Q: What does ωB97X-D3(BJ) give for the transition state of the gas-phase protolysis NbH3Cp2 + HI → NbH2Cp2I + H2 (on the S = 0 spin surface)?
A: The breaking Nb–H bond length is 2.62 angstrom, the order of the breaking niobium-hydrogen bond from Mayer analysis is 0.15, the breaking H–I bond length is 2.71 angstrom, the order of the breaking hydrogen-iodine bond from Mayer analysis is 0.03, the length of the developing niobium–iodine bond is 3.57 angstrom and the Nb–I Mayer bond order (forming bond) is 0.38.